compound & space group & case & functional & remark & result & measured \\
\hline
orthorhombic silicon dioxide(1 0 0) & Pna21 & 5.1 Å slab & DFT (PBEsol) & - & ionisation energy 8.43 eV & SiO2 (amorphous): ionisation energy 9.4 eV \\
GeSb2Se2Te2 & - & 2D sheet & RPBE & doubtful & electron affinity 5.29 eV & - \\
tetragonal ordered Cd0.25Hg0.75Se & P-42m & ε_biaxial = -0.5%, strain plane (001) & DFT (PBEsol) & - & length of lattice vector a 6.102 Å; lattice constant c 6.167 Å & - \\
chalcopyrite cadmium tin arsenide & - & v_Cd (q = 0) center, pure-element reservoirs, 32-atom supercell & DFT-LDA & doubtful: it includes the strain energy of another functional's geometry & energy of formation 2.26 eV & - \\
HfTiNbN3 & C2 & - & r2SCAN meta-GGA & - & length of lattice vector a 5.364 Å; length of lattice vector b 9.419 Å; lattice constant c 3.106 Å; theoretical density 9.372 g/cm^3; mean nearest-neighbour distance 2.166 Å; mean Hf–neighbor distance (6 nearest neighbors) 2.189 Å & - \\
monoclinic MoSTe & Cm & 2D sheet, thickness of 3 layers & rVV10 & - & energy of cleavage 0.46 J/m² & - \\
orthorhombic aluminium niobate & Pbcn & Zn_Al center, 1 in every 8 substituted & PET-OMat-S (machine-learned potential) & - & substitution energy E_sub 5.49 eV & - \\
Ba2ZrNbO6 & P4/mmm & - & DFT (PBEsol) & - & length of lattice vector a 4.125 Å; lattice constant c 8.266 Å & - \\
ScAlO3 & R3c & neutral O vacancy, 40-atom cell & DFT (PBEsol) & - & mean outward relaxation of the nearest neighbours around the defect -0.012 Å; largest host-atom relaxation distance 0.047 Å & - \\
zinc-blende magnesium selenide(1 1 0) & F-43m & 6.3 Å slab & DFT (PBEsol) & - & surface energy γ 0.53 J/m² & - \\
SnGe2C3 & Imm2 & (010) surface, 15.0 Å film, hydrogen-capped & DFT (PBE) & - & ionisation energy 4.24 eV & - \\
trigonal PtCu5(10-10) & P-3m1 & 6.8 Å slab & DFT (PBEsol) & - & surface energy γ 1.84 J/m² & - \\